{"compound": "tetragonal GaCsI4", "space_group": "I-42m", "method": "DD-r2SCANH with spin-orbit coupling", "theoretical energy band gap [eV]": 4.78}
{"compound": "cubic SnHg3Rh4", "space_group": "Im-3m", "method": "r2SCAN meta-GGA", "theoretical energy band gap [eV]": 0.00}
{"compound": "rhombohedral BiBO3", "space_group": "R3m", "method": "HSE06 hybrid DFT", "theoretical energy band gap [eV]": 4.46}
{"compound": "tetragonal WTaKN4", "space_group": "I-4", "method": "HSE06 hybrid DFT", "theoretical energy band gap [eV]": 2.68}
{"compound": "cubic ScBaKH6", "space_group": "F-43m", "method": "DD-r2SCANH with spin-orbit coupling", "theoretical energy band gap [eV]": 5.15}
{"compound": "SrHg2O2", "space_group": "C2/m", "method": "G0W0 with spin-orbit coupling", "theoretical energy band gap [eV]": 2.82}
{"compound": "orthorhombic BeSr2O3", "space_group": "Cmce", "method": "DD-r2SCANH with spin-orbit coupling", "theoretical energy band gap [eV]": 6.94}
{"compound": "cubic PtRh6Li4Ge6", "space_group": "Im-3m", "method": "r2SCAN meta-GGA", "theoretical energy band gap [eV]": 0.00}